Calculations on the point defect P_i in monoclinic HfO2 in P2_1/c, monoclinic (with the pure elements as reservoirs) with r²SCAN with HSE06 band edges (remark: a lower state may be missing; not checked against measurements) yield a midgap formation energy of 2.83 eV and an energetically most favorable charge state, Fermi level halfway between VBM and CBM of 3 e.
Calculations on the point defect Ca_Si in zinc-blende SiC (with the pure elements as reservoirs) with HSE06 hybrid DFT (remark: not checked against measurements) yield a midgap formation energy of 6.64 eV, an energetically most favorable charge state, Fermi level halfway between VBM and CBM of 0.00 e, an E_f(q = +1, E_F = E_VBM) of 5.93 eV, an E_f(q = 0, E_F = E_VBM) of 6.64 eV, an E_f(q = -1, E_F = E_VBM) of 7.88 eV and an E_f(q = -2, E_F = E_VBM) of 9.62 eV.
Calculations on the point defect Al_Ga in wurtzite GaN in P6_3mc, hexagonal (with the pure elements as reservoirs) with HSE06 hybrid DFT (remark: not checked against measurements) yield a midgap formation energy of -1.86 eV, an energetically most favorable charge state, Fermi level halfway between VBM and CBM of 0.00 e and an E_f(q = 0, E_F = E_VBM) of -1.86 eV.
Calculations on the point defect Sb_Al in YAG (Al5Y3O12) (on the 16a site with 6 O neighbours at a mean 1.92 Å, with the pure elements as reservoirs) with HSE06 hybrid DFT (remark: not checked against measurements) yield a midgap formation energy of 5.52 eV, an energetically most favorable charge state, Fermi level halfway between VBM and CBM of 2 e, an E_f(q = +2, E_F = E_VBM) of -0.78 eV and an E_f(q = 0, E_F = E_VBM) of 7.50 eV.